First-principles data

formula  space group  experiment  method  formation energy per atom [eV/atom]
FeGeO3  No. 1  -  r2SCAN+U  -1.76
MnIrSi  Pnma  -  DFT (r2SCAN)  -0.71
Al2IrZn  No. 136  -  DFT (r2SCAN)  -0.61
CsMnO4V  No. 82  -  r2SCAN+U  -2.32
GaK2Te4Y  No. 82  -  DFT (r2SCAN)  -1.08
LiBH4  Cc  LiBH4 (orthorhombic, Pnma): formation enthalpy = -191 kJ/mol  DFT (r2SCAN)  -0.35
BNi4Si  No. 174  -  DFT (PBEsol)  -0.47
MnO6Pb2Si  No. 15  -  r2SCAN+U  -1.97
I2Zr  No. 157  I2Zr (phase not stated): formation enthalpy = -259 kJ/mol (298 K)  r2SCAN+D3  -0.99
AsNaTe2  No. 9  -  DFT (r2SCAN)  -0.44
As2S3  No. 8  As2S3 (amorphous): formation enthalpy = -66.9 kJ/mol (298.15 K)  vdW-DF-cx  -0.12
As2Cs2NaSc  No. 72  -  DFT (PBE)  -0.76